DFT results

* YNiCuZn (space group #160): HSE06 electronic density of states near the Fermi level (within about 0.2 eV) 0.449 states/eV per atom, mean carrier speed at the Fermi energy 6.713 10⁵ m/s
* Ga2ZnGeO6 (space group #146): SevenNet-0 (machine-learned potential) elastic stiffness coefficient c44 45.09 GPa, Hill-averaged Poisson ratio 0.346, v_L (polycrystal) 6.646 km s⁻¹, transverse acoustic velocity v_T in polycrystalline form 3.227 km s⁻¹, Debye temperature Θ_D from the average sound velocity 498.1 K
* CoPSe (cobalt phosphoselenide) (space group #198): vdW-DF2 average volume per atom 16.5 Å³ per atom
* TaRhRuCu (space group #216): r2SCAN+rVV10 E_form -0.30 eV/atom
* cubic cadmium monosulfide (space group #216), (111) plane strained biaxially by +1%: r²SCAN theoretical VBM–CBM gap 1.46 eV [observed: unstrained CdS (zincblende, F-43m): band gap = 2.46 eV (298 K)]
* ZnAlPTe (space group #160): LDA E_form -0.43 eV/atom
* MgSeO4 (magnesium selenate) (space group #82): PBEsol bulk modulus 12 GPa
* Li5Cu (space group P4/mmm): r²SCAN electronic density of states near the Fermi level (within about 0.2 eV) 0.398 states/eV per atom